Calculated properties

When C14H26N2O12Zn (P-1) is calculated with r2SCAN+rVV10, the mean N Bader volume is 12.9 Å³, the mean H Bader volume is 3.4 Å³, the mean Zn Bader volume is 8.9 Å³, the mean C Bader volume is 9.4 Å³ and the mean O Bader volume is 17.6 Å³.
When Ba2PdAu7 (P-4m2) is calculated with r²SCAN, the computed band gap with SOC is 0.00 eV.
We ran r2SCAN+U on MgNiMnF6 (P-31c) and found that its effective mass of conduction electrons within the a–b plane is 22 m₀ and its conduction-band effective mass along c is 12 m₀.
When InGeWO6 (P42nm) is calculated with r2SCAN+U, the maximum local spin magnetic moment μ_spin within a sphere is 0.45 Bohr magnetons, the average spin splitting in the highest 1 eV of occupied states is 0.066 eV, the mean spin-splitting energy over the first 1 eV of the unoccupied bands is 0.10 eV and the energy change from the most favourable altermagnetic order to the most favourable competing order is 3.5 meV per magnetic atom.
We ran r²SCAN on NaLi2VS4 (I-42m) and found that its Bader partial charge averaged over Na sites is 0.87 e, its Bader partial charge averaged over Li sites is 0.89 e, its Bader partial charge averaged over V sites is 1.66 e and its Bader partial charge averaged over S sites is -1.08 e.
When Ni4Cu2Si7 (C2/m) is calculated with r²SCAN, the unscreened Drude plasma frequency ħω_p is 4.20 eV, the smallest principal value of unscreened ħω_p is 2.46 eV, the lowest plasmon energy is 19.18 eV, the percentage of solar radiation absorbed by an opaque slab is 44 %, the T_lum (film thickness 10 nm) is 24 % and the hyperbolic bandwidth is 0.00 eV.
We ran r²SCAN on BaPd3In2 (P6/mmm) (remark: metallic, and in good metals electrons carry most of the heat) and found that its bulk-to-shear modulus ratio is 2.21, its longitudinal sound velocity is 4.02 km s⁻¹, its transverse speed of sound is 2.13 km s⁻¹, its average sound speed v_avg is 2.38 km s⁻¹, its T_D is 253 K and its glass limit of κ_lat is 0.59 W m-1 K-1.
When In2SnTeO8 (Cmmm) is calculated with r2SCAN shifted to the HSE06 gap, the computed energy difference ΔE (absorption onset minus band gap) is 0.72 eV, the energy at which direct absorption first reaches 10 per micrometre is 4.25 eV, the direct absorption coefficient at 589 nm is 0.00 per μm and the theoretical maximum power conversion efficiency of a 0.5 μm thick solar cell from direct absorption is 2.5 %.
When cobalt(II) tetrachloroaluminate (C2/c) is calculated with r2SCAN+U+rVV10, the enthalpy of formation is -1.55 eV/atom.
When Rb2Cd3ZnF12 (R-3m) is calculated with r²SCAN, the electric field gradient V_zz at Zn is -0.25 ×10²¹ V/m², the electric field gradient asymmetry η at the zinc nucleus is 0.00, the magnitude of C_Q(Zn) is 0.740 MHz and the frequency of the uppermost Zn NQR line is 0.222 MHz.
When Rb5Hf2F13 (C2/m) is calculated with r²SCAN, the energy above the convex hull is 2 meV atom⁻¹, the atomisation energy per atom is 5.01 eV/atom, the calculated density is 4.55 g/cm³ and the spin-orbit-corrected formation energy per atom is -3.616 eV/atom.
We ran r²SCAN on Ir2PtZn8 (Cmmm) and found that its cell volume per atom is 14.9 Å³/atom.
We ran r²SCAN on DyTiO3Cl (C2/m) (remark: 4f levels left out) and found that its rate of change of the band gap with pressure is 17.3 meV/GPa, its computed derivative of the band gap with respect to ln V is -1.72 eV, its computed volume deformation potential of the minimum direct band gap is -1.85 eV and its modulus of hydrostatic compression is 99.4 GPa.
We ran r²SCAN on Ba2Ni5Sn4 (C2/m) and found that its lightness (L*) is 71, its a* (CIELAB colour) is 4, its colour coordinate b* is 4 and its CIELAB chroma is 6.
When LaLuO3 (Pnma) is calculated with r²SCAN, the magnitude of C_Q(Lu) is 514 MHz and the frequency of the uppermost Lu NQR line is 105 MHz.
We ran r²SCAN on LaPd6Al4 (P-6m2) and found that its real part of the relative permittivity at 633 nm is -3.4 and its imaginary part of the dielectric constant at a wavelength of 633 nm is 13.